formula, symmetry, functional, result
YGaS₃, No. 40, hybrid DFT (HSE06), calculated min. direct gap 2.84 eV; calculated band gap in the presence of spin-orbit coupling 2.83 eV
AcPdScSe3, P21/m, DFT (r2SCAN), calculated min. direct gap 0.17 eV; calculated band gap in the presence of spin-orbit coupling 0.07 eV
Cs₂RbSb₂Br₉, No. 164, hybrid DFT (HSE06), calculated min. direct gap 2.38 eV; calculated band gap in the presence of spin-orbit coupling 2.26 eV; calculated SOC-corrected minimum direct gap 2.27 eV
Cu₂AuF₆, No. 2, hybrid DFT (HSE06), calculated min. direct gap 0.75 eV